Calculated properties

Zr incorporated on the Al sublattice adjacent to Ca incorporated on the Al sublattice in wurtzite aluminum nitride (charge 0, atom: Ca with 4 N at 2.19 to 2.23 Å, part of the defect) was studied in HSE06 ΔSCF on r²SCAN geometries (remark: such values missed their lab check, which had only other elements), where its Ca 2p binding energy minus that of calcium substituting for aluminum in charge state -1 equals 0.65 eV.
Within r²SCAN ΔSCF, F in an interstitial position adjacent to Ca incorporated on the Ga sublattice in alpha-gallium nitride (charge -2, atom: Ca with 1 F at 2.08 Å and 4 N at 2.23 to 2.34 Å, part of the defect) (remark: such values missed their lab check, which had only other elements) is found to have a Ca 2p binding energy minus that of calcium substituting for gallium in charge state -1 of -0.40 eV, an initial-state Ca 2p binding-energy shift with respect to the Ca_Ga defect with charge -1 of -0.46 eV and a core-hole screening contribution to the Ca 2p binding-energy shift with respect to substitutional Ca_Ga with charge -1 of 0.06 eV.